Calculated properties

Compound & Case & Method & Remark & Result \\
\hline
a-InGaZnO4 & Zn atom (bonded to 4 O; 3.58 Å from the defect) at an O vacancy with one H 2.1 Å away (charge -1; as H on metal; the missing O was bonded to 1 Ga and 2 Zn; the metals nearest to the vacant site are Zn at 1.4 Å, Ga at 1.6 Å, Zn at 2.8 Å, Zn at 3.4 Å and Zn at 3.6 Å) & HSE06 on r2SCAN geometries & such values missed their lab check; a learned potential made the glass; metals trap two of the electrons, and in HSE06 such forms are almost never as stable as charge +1 & ⁶⁷Zn quadrupole coupling constant (C_Q) 44.6 MHz \\
amorphous In-Zn oxide (In:Zn = 2:1) & In atom (neighbours O at 2.01, 2.15, 2.35, 2.36 and 2.50 Å; H at 1.76 Å; nearest metal Zn at 3.07 Å; 1.76 Å from the defect) at an O vacancy holding one H (charge -1; as H on metal; the missing O was bonded to 3 In and 1 Zn; nearest metals In at 1.9 Å, In at 2.1 Å, In at 2.6 Å, Zn at 2.7 Å and In at 2.9 Å) & HSE06 ΔSCF on r2SCAN geometries & not checked against measurements; a learned potential made the glass; it may ionize in a larger cell; metals trap two of the electrons, and in HSE06 such forms are almost never as stable as charge +1; without the cell's charged background, about 0.2 eV higher per unit of positive charge & indium 3d core-level binding energy minus its mean value in the film without defects -0.27 eV \\